Computed values

r²SCAN run on YMg3Sn6 (#11) finished: ρλ along the worst axis = 72.0 ×10⁻¹⁶ Ω m²
r²SCAN run on CaZn2Ga4 (#12) finished: ρλ along the worst axis = 40.4 ×10⁻¹⁶ Ω m²
r²SCAN run on Sc4PdPt2Ag (#166) finished: ρλ along the worst axis = 12.3 ×10⁻¹⁶ Ω m²
r²SCAN run on Hf3Mo2Au (#123) finished: ρλ along the worst axis = 19.7 ×10⁻¹⁶ Ω m²
r²SCAN run on MgMnRh4Al2 (#123) finished: ρλ along the worst axis = 16.4 ×10⁻¹⁶ Ω m²
r²SCAN run on Pt15ZnSn4 (#123) finished: ρλ along the worst axis = 68.5 ×10⁻¹⁶ Ω m²
r2SCAN+rVV10 run on cobalt(II) sulfide (#12) finished: ρλ along the worst axis = 688 ×10⁻¹⁶ Ω m²
r²SCAN run on TaRh3 (R-3m) finished: ρλ along the worst axis = 17.6 ×10⁻¹⁶ Ω m²
r²SCAN run on CeAuAl3 (#107) finished: ρλ along the worst axis = 27.5 ×10⁻¹⁶ Ω m²
r²SCAN run on La2IrAg (#62) finished: ρλ along the worst axis = 36.6 ×10⁻¹⁶ Ω m²
r²SCAN run on Zr8NbBi2 (#12) finished: ρλ along the worst axis = 36.5 ×10⁻¹⁶ Ω m²
r²SCAN run on Ti2NiPdCu2Al2 (#115) finished: ρλ along the worst axis = 18.4 ×10⁻¹⁶ Ω m²
r²SCAN run on ScCoRh2B (#123) finished: ρλ along the worst axis = 33.9 ×10⁻¹⁶ Ω m², spin polarisation of the current = -68 %
r²SCAN run on NiPd4Ag2 (#65) finished: ρλ along the worst axis = 15.0 ×10⁻¹⁶ Ω m², spin polarisation of the current = 22 %
r²SCAN run on LiZr3In4 (#123) finished: ρλ along the worst axis = 30.8 ×10⁻¹⁶ Ω m²
r²SCAN run on Ca3Mg2Al (P4/mmm) finished: ρλ along the worst axis = 16.8 ×10⁻¹⁶ Ω m²
r2SCAN+rVV10 run on Sr8Bi2Sb3 (#65) finished: ρλ along the worst axis = 113 ×10⁻¹⁶ Ω m², spin polarisation of the current = 21 %
r²SCAN run on Sc2NiRu5B2 (P4/mbm) finished: ρλ along the worst axis = 19.4 ×10⁻¹⁶ Ω m²
r2SCAN+rVV10 run on Ba5Bi5Sb2 (C2/m) finished: ρλ along the worst axis = 391 ×10⁻¹⁶ Ω m²
r²SCAN run on Ti2ZnIn (#123) finished: ρλ along the worst axis = 55.1 ×10⁻¹⁶ Ω m²
r²SCAN run on Y2IrB6 (#55) finished: ρλ along the worst axis = 40.4 ×10⁻¹⁶ Ω m²
r²SCAN run on Co7Sn8 (#10) finished: ρλ along the worst axis = 57.7 ×10⁻¹⁶ Ω m², spin polarisation of the current = 46 %
r²SCAN run on Li2Sb (#190) finished: ρλ along the worst axis = 331 ×10⁻¹⁶ Ω m²
r²SCAN run on Ti5Ni4Ir (#123) finished: ρλ along the worst axis = 89.1 ×10⁻¹⁶ Ω m²
r2SCAN+rVV10 run on Ba2GeAsP (#11) finished: ρλ along the worst axis = 223 ×10⁻¹⁶ Ω m²
r²SCAN run on Ta2NbMo5 (#139) finished: ρλ along the worst axis = 8.95 ×10⁻¹⁶ Ω m²
r²SCAN run on Mg3Pt2Zn4 (#164) finished: ρλ along the worst axis = 16.8 ×10⁻¹⁶ Ω m²
r²SCAN run on Mg2Ir (#140) finished: ρλ along the worst axis = 16.9 ×10⁻¹⁶ Ω m²
r²SCAN run on Sc5VN6 (#12) finished: ρλ along the worst axis = 66.5 ×10⁻¹⁶ Ω m²
r²SCAN run on Ca5Mg (Cmmm) finished: ρλ along the worst axis = 20.2 ×10⁻¹⁶ Ω m²
r2SCAN+rVV10 run on CsCu2Mn3Te6 (C2/m) finished: ρλ along the worst axis = 60.5 ×10⁻¹⁶ Ω m², spin polarisation of the current = 96 %
r²SCAN run on Y6C4Te (#63) finished: ρλ along the worst axis = 172 ×10⁻¹⁶ Ω m²